Calculations on a 2D sheet of SnSb2Te4 (R-3m) (1 layer) with rVV10 yield an electron affinity of 4.47 eV.
Calculations on the (010) surface of ZnAsS (Pnma) (7.4 Å film) with LDA yield an electron affinity of 4.46 eV.
Calculations on a (010) thin film of MgZn2S3 (about 12 Å thick ({110} on the underlying cubic axes), with Te for the outermost S) with PBE0@PBE yield an electron affinity of 2.62 eV.
Calculations on the (11-20) surface of Al3P2As (P3m1) (5.9 Å film) with RPBE+D3 yield an electron affinity of 5.00 eV.